r²SCAN predicts that an isolated sheet of NiIBr (remark: doubtful) has an E_vac − E_CBM of 4.30 eV.

GGA-PBE predicts that an isolated sheet of CuTe₂Cl has an E_vac − E_CBM of 4.25 eV.

GGA-PBEsol gives an isolated sheet of InS an E_vac − E_CBM of 4.49 eV.

LDA predicts that an isolated sheet of Ge₄NBr₄Cl (remark: doubtful) has an E_vac − E_CBM of 3.87 eV.

HSE06@PBE gives a sheet of Bi3Sb3SeS2Te6 (+1.6% biaxial strain in its plane) (remark: doubtful) an E_vac − E_CBM of 4.04 eV.

MS2 predicts that an isolated sheet of WSSe (in-plane strain: -1.5%, biaxial) (remark: doubtful) has an E_vac − E_CBM of 3.99 eV.

GGA-PBE predicts that an isolated sheet of Sb₃GaSe₄Te₂ (in-plane strain: +1%, biaxial) (remark: doubtful) has an E_vac − E_CBM of 4.62 eV.

HSE06+D3(BJ) predicts that an isolated sheet of GeSSe (remark: doubtful) has an E_vac − E_CBM of 5.66 eV.

GGA-PBEsol gives a sheet of WSe2 (on the lattice of WS2) an E_vac − E_CBM of 3.58 eV.

GGA-PBE gives an isolated sheet of Bi₂Te₃ an E_vac − E_CBM of 4.50 eV.

revTPSS predicts that a sheet of Hf2S3Se has an E_vac − E_CBM of 5.11 eV.

r2SCAN+D3(BJ) gives a sheet of CaCl2 (-3% uniaxial strain in its plane, at right angles to a shortest lattice vector) an E_vac − E_CBM of 2.26 eV.

AM05 predicts that an isolated sheet of ZnCl₂ (in-plane strain: -2%, biaxial) has an E_vac − E_CBM of 3.00 eV.

GGA-PBE predicts that a sheet of PbSe has an E_vac − E_CBM of 3.23 eV.

GGA-PBE gives an isolated sheet of Bi₂Se₂Te (in-plane strain: +1.5%, biaxial) an E_vac − E_CBM of 5.05 eV.

RPBE predicts that an isolated sheet of Cd₃ZnBr₈ (lattice fixed to that of Cd₃ZnCl₈) has an E_vac − E_CBM of 2.95 eV.

HSE06@PBE predicts that a sheet of SnBi2Te4 has an E_vac − E_CBM of 4.13 eV.

GGA-PBE gives an isolated sheet of In₄Te₂SeS (uniaxial strain ε_xx = -0.75%, x ∥ shortest lattice vector) (remark: doubtful) an E_vac − E_CBM of 4.28 eV.

GGA-PBEsol gives an isolated sheet of SnZnSe₂ (remark: doubtful) an E_vac − E_CBM of 4.09 eV.

LDA gives an isolated sheet of Al₄TeSe₂S (remark: doubtful) an E_vac − E_CBM of 4.21 eV.

LAK gives an isolated sheet of InGaSe₂ (in-plane strain: +1.5%, biaxial) (remark: doubtful) an E_vac − E_CBM of 4.59 eV.

HSE06@PBE predicts that an isolated sheet of In₃AlGa₂Se₆ (in-plane strain: +1.2%, biaxial) (remark: doubtful) has an E_vac − E_CBM of 4.17 eV.

r²SCAN gives an isolated sheet of InSbSe₂Te (lattice fixed to that of BiSbSe₂Te) (remark: doubtful) an E_vac − E_CBM of 5.05 eV.

HSE06@PBE predicts that an isolated sheet of BiBr₃ has an E_vac − E_CBM of 3.89 eV.

RPBE gives an isolated sheet of GaP an E_vac − E_CBM of 3.94 eV.

GGA-PBEsol gives a sheet of GeSb2Te4 (remark: doubtful) an E_vac − E_CBM of 4.71 eV.

GGA-PBEsol predicts that a sheet of GeSe (+2.25% uniaxial strain along a shortest lattice vector, other dimensions held) has an E_vac − E_CBM of 3.59 eV.

HSE03 gives a sheet of CuAlI4 (+1% biaxial strain in its plane) an E_vac − E_CBM of 4.21 eV.

GGA-PBE predicts that an isolated sheet of Cd₂SSe (remark: doubtful) has an E_vac − E_CBM of 4.72 eV.

HSE predicts that an isolated sheet of Sb₂Se₂Te (in-plane strain: -1.5%, biaxial) (remark: doubtful) has an E_vac − E_CBM of 4.55 eV.

r²SCAN gives a sheet of ZrSnSe4 (+2.4% biaxial strain in its plane) an E_vac − E_CBM of 6.25 eV.

GGA-PBE predicts that a sheet of KBiCl4 has an E_vac − E_CBM of 4.66 eV.